{"compound": "low quartz (SiO2)", "system": "interstitial N atom (N_{i}), total spin moment of 1 μB in the -2 charge state and 0 μB in the -3 charge state, with a metastable structure in the -2 charge state", "method": "DFT-r2SCAN", "remark": "one charge is never the lowest (negative U); an unsure charge correction; one vibration describes it poorly; such barriers missed their lab check, and real ones can be far lower", "classical barrier for electron capture at charge state -2 (configuration-coordinate diagram) [eV]": 0.04, "activation barrier for capture of an electron at charge -2, Marcus model [eV]": 0.00}
{"compound": "cyclic adsorbate cyclo[CH(CH2CH3)CH2CH2CH2CH2] on a Ru(10-11) slab", "method": "RPBE//rev-vdW-DF2", "remark": "the same calculation in rev-vdW-DF2 missed its lab check", "Ead (negative = bound) [eV]": 0.31, "reaction energy of formation from gaseous CH4 and gaseous H2 [eV]": 5.97}
{"compound": "Cu2O(100) model of the Cu native oxide, with 5.6 bridging OH sites per nm²", "system": "(benzene)(1,3-cyclohexadiene)ruthenium adsorbed, 1.43 nm² supercell", "method": "transition-state theory on rev-vdW-DF2//r2SCAN+rVV10", "remark": "not checked against measurements", "Arrhenius desorption activation energy of the intact molecule at 250 °C [eV]": 0.63, "log10 of the rate coefficient for molecular desorption in s⁻¹ at 150 °C": 9.9, "log10 of the rate coefficient for molecular desorption in s⁻¹ at 250 °C": 11.4, "log10 of the rate coefficient for molecular desorption in s⁻¹ at 350 °C": 12.4, "log10 of the rate coefficient for molecular desorption in s⁻¹ at 450 °C": 13.1}
{"compound": "a-InGaZnO (In:Ga:Zn = 3:1:2)", "system": "Zn atom (bonded to 4 O; 3.23 Å from the defect) at an O vacancy holding one H (charge -1; as H on metal; the missing O was bonded to 3 In and 1 Zn; nearest metals Zn at 1.7 Å, In at 2.1 Å, In at 2.4 Å, In at 2.5 Å and In at 3.5 Å)", "method": "DFT-r2SCAN", "remark": "such values missed their lab check; a learned potential made the glass; it may ionize in a larger cell; metals trap two of the electrons, and in HSE06 such forms are almost never as stable as charge +1", "⁶⁷Zn quadrupolar coupling constant C_Q [MHz]": 27.2, "asymmetry parameter of the nuclear quadrupole interaction": 0.13}
{"compound": "Si–O bond cleavage in SiF3-OSi(OH)2F (a cluster model of SiO2) by H3PO4 in aqueous solution", "system": "associative attack at 1 molar etchant, with 3 more water molecules included explicitly", "method": "ωB97M-V/SMD//B3LYP-D4", "remark": "this method missed its lab check", "reactant-complex free energy at 25 °C, referenced to the free reactants [kJ mol⁻¹]": 15.1, "activation free energy from the separated reactants to the first transition state (Si–O bond formation) at 25 °C [kJ mol⁻¹]": 20.1, "Gibbs free energy of the first intermediate (adduct) relative to the separated reactants at 25 °C [kJ mol⁻¹]": -1.5, "G(TS2) − ΣG(isolated reactants) for the Si–O bond-forming step at 25 °C [kJ mol⁻¹]": 30.7, "G(INT2, adduct) − G(separated reactants) at 25 °C [kJ mol⁻¹]": 9.6, "G(INT3, adduct) − G(separated reactants) at 25 °C [kJ mol⁻¹]": 29.6}
{"compound": "Pca2₁ HfO2 with 3.12% Mn on cation sites, compensated by vacancies on 1.56% of O sites", "system": "cell and ions relaxed to zero stress, single Hf31MnO63 SQS cell", "method": "DFT-HSE06", "⟨ε^S⟩, static relative permittivity": 20.7, "static relative permittivity εr along the long axis a at constant strain": 18.3, "low-frequency dielectric constant along [010], clamped cell": 21.9, "polar-axis (c) static dielectric constant, strain-clamped": 21.8}
{"compound": "surface of amorphous InGaZnO4, initially clean, with HCl adsorbed at an areal density of 0.9 nm⁻²", "system": "1.16 nm² surface cell", "method": "r2SCAN+rVV10", "remark": "one patch of a glass that a learned potential made", "avg. Bader partial charge, added Cl on 2 Zn [e]": -0.63, "mean Cl-Zn bond distance for added Cl coordinated to 2 Zn [Å]": 2.349}
{"compound": "V2CAs MAX phase", "system": "DFT-r2SCAN optimised crystal structure", "method": "DFT-PBEsol", "ballistic-limit conductance per cross-sectional area, current crossing the (0001) plane [×10¹⁵ S/m²]": 0.804, "ballistic-limit conductance per cross-sectional area, current crossing the (10-10) plane [×10¹⁵ S/m²]": 0.636, "ballistic-limit conductance per cross-sectional area, current crossing the (11-20) plane [×10¹⁵ S/m²]": 0.637, "ballistic-limit conductance per cross-sectional area, current crossing the (10-11) plane [×10¹⁵ S/m²]": 0.643}
{"compound": "1T-PtSe2 monolayer, free-standing, with adjacent upper-face and lower-face Se vacancies at minimum separation and one V atom", "system": "at its landing site", "method": "r2SCAN+rVV10", "remark": "this method missed its lab check", "vertical distance from the sheet midplane [Å]": 1.08}
{"compound": "alpha-As2Te3", "space_group": "C2/m", "system": "interstitial Zn, in the growth that favours it most, with chemical potentials relative to the elements of -1.06 eV for Zn", "method": "r2SCAN+rVV10 with HSE06 band edges", "remark": "a lower state may be missing; not checked against measurements", "E_f(q = +2, EF = E_VBM) [eV]": 0.36, "E_f(q = +1, EF = E_VBM) [eV]": 0.92, "E_f(q = 0, EF = E_VBM) [eV]": 1.13, "formation energy for EF in the middle of the band gap [eV]": 1.12}
{"compound": "the aqueous conversion of [Cd(H2O)7]²⁺ (capped trigonal prismatic, singlet) to [Cd(H2O)6]²⁺ (octahedral, singlet)", "system": "balanced by liquid water", "method": "r2SCAN-D4/SMD//B3LYP-D4 with no outer waters", "remark": "not checked against measurements", "change in standard Gibbs free energy at 25 °C [kJ mol⁻¹]": -1.4}
{"compound": "dissociation of adsorbed PtF5 into adsorbed PtF4 and an adsorbed F atom on Si-terminated PtSi(011) (axes b < a < c)", "method": "rev-vdW-DF2", "remark": "this method puts whole depositions too far uphill", "reaction energy E_rxn, non-interacting separate adsorbates [eV]": -3.00}